Simulation summary

## AlC2Hf4S (space group #187)
r2SCAN meta-GGA results
elastic tensor component C11: 325 GPa
elastic tensor component C12: 69.9 GPa
elastic tensor component C13: 86.2 GPa
elastic tensor component C33: 300 GPa
elastic tensor component C44: 130 GPa

## CaSiSr (space group #62)
r2SCAN meta-GGA results
elastic tensor component C11: 64.9 GPa
elastic tensor component C12: 18.6 GPa
elastic tensor component C13: 19.7 GPa
elastic tensor component C22: 72.1 GPa
elastic tensor component C23: 29.9 GPa
elastic tensor component C33: 63.0 GPa

## C18H18N4NiO6 (space group #2)
r²SCAN+rVV10 results
elastic tensor component C11: 27.4 GPa
elastic tensor component C12: 18.8 GPa
elastic tensor component C13: 19.1 GPa
elastic tensor component C22: 63.7 GPa
elastic tensor component C23: 11.5 GPa
elastic tensor component C33: 46.5 GPa

## Al8IrZr2 (space group #123)
r2SCAN meta-GGA results
elastic tensor component C11: 227 GPa
elastic tensor component C12: 56.3 GPa
elastic tensor component C13: 70.9 GPa
elastic tensor component C33: 228 GPa
elastic tensor component C44: 78.8 GPa
elastic tensor component C66: 64.0 GPa